Calculated properties

compound  space group  system  theory  remark  result
bixbyite In2O3  -  Pt substitutional on In (Pt_In) (site 1 of 2), 1 of 16 replaced  r²SCAN  -  lattice parameter a 10.15 Å; mean dopant–neighbour distance over the 6 closest atoms 2.039 Å; volume change per atom -0.092 %
Lu5SbTeO12  P1  -  SOGGA11  -  direction-averaged hole mass mh (harmonic mean) 2.641 mₑ
tetragonal RuRh4 (001)  I4/m  3.8 Å thick film  HSE  doubtful: it includes the strain energy of another functional's geometry  surface formation energy 2.77 J/m^2
tetragonal Hf3Cu (110)  P4/mmm  11.0 Å thick film  rev-vdW-DF2  doubtful: it includes the strain energy of another functional's geometry  surface formation energy 2.01 J/m^2